Calculated properties

| crystal | symmetry | case | functional | remark | result | observed |
|---|---|---|---|---|---|---|
| Ge3SiC | R3m | - | GGA-PBEsol | - | lattice parameter a 3.684 Å; lattice constant c 45.72 Å | - |
| YTaO4 | P21 | - | GGA-PBEsol | - | lattice parameter a 5.134 Å; lattice parameter b 5.180 Å; lattice constant c 5.338 Å; density 7.880 g/cm3; average nearest-neighbour interatomic distance 2.037 Å; conventional unit-cell parameter β 97.60 degrees | YTaO4 (phase not stated): density 7.5 g/cm³ (Nb-activated phosphor) |
| Cd2AsP3 | C2 | neutral Cd vacancy, 24-atom cell, from the pure elements | GGA-PBEsol | - | E_form 2.4 eV | - |
| L1₁-ordered PtCu | - | Ag dopant on a Pt site, Ag doping level: 25% | GGA-PBEsol | - | near-Fermi-level density of states (DOS, window half-width ≈ 0.4 eV) 0.464 states/eV per atom | - |
| InGa5As6 | P31m | - | SevenNet-l3i5 (machine-learned potential) | - | K_0 54 GPa | - |
| (001) B20 NiSi surface | P213 | t_film = 4.5 Å | MACE-MPA-0 (machine-learned potential) | - | surface energy γ 1.2 J/m^2 | - |
| (110) LiBO2 surface | I-42d | t_film = 6.0 Å | rSCAN | doubtful: it includes the strain energy of another functional's geometry | surface energy γ 0.9 J/m^2 | - |
| HfPdSi | Pnma | (010) surface, 3.9 Å film | GGA-PBEsol | - | surface energy γ 2.2 J/m^2 | - |